CCSD(T)//ωB97X-D3(BJ) gives the gas-phase bond fission of InFI yielding InI + F (remark: not checked against measurements) a bond dissociation energy D_0 of 2.86 eV.
rev-vdW-DF2 gives the band of the bend of OH bonded to Si (one mode per cell) at the reacting site after the step O-HfCl3* + H2S → O-HfCl2(SH)* + HCl (earlier: HfCl4 binds at O-H and loses Cl as HCl) on α-cristobalite SiO$_{2}$(101) with a single-silanol density of 4.9 nm⁻² (computational cell 1.6 nm² in area) (remark: not checked against measurements; the product may have lower forms) a surface-normal component of the infrared intensity per cell of 9.9 km/mol.